| Compound | Space group | Theory | Remark | Hole mass (harmonic mean over directions) [m_e] |
|---|---|---|---|---|
| cesium hafnium chloride | No. 225 | DFT-PBEsol | doubtful | 1.855 |